DFT results

Compound, Space group, Method, EPC constant λ calculated with r2SCAN
Ti6CuGe, Pm-3, linear response in r2SCAN, 0.24
LiAl3, P63/mmc, linear response in r2SCAN, 0.47
tetragonal PtThSi3, "I4mm, No. 107", linear response in r2SCAN, 0.55
hexagonal LaSi2, "P6/mmm, No. 191", linear response in r2SCAN, 1.09
Pt2Si, I4/mmm, linear response in r2SCAN, 0.26
cubic Tc2TiSc, "Fm-3m, No. 225", linear response in r2SCAN, 0.72
LiAu8, I4/mmm, linear response in r2SCAN, 0.25
hexagonal AlGaTi4N2, "P-6m2, No. 187", linear response in r2SCAN, 0.30